Compound & Symmetry & Theory & Volume [Å³/atom] \\
\hline
monoclinic CaLaY2Te4 & P2/m & r2SCAN+rVV10 & 31 \\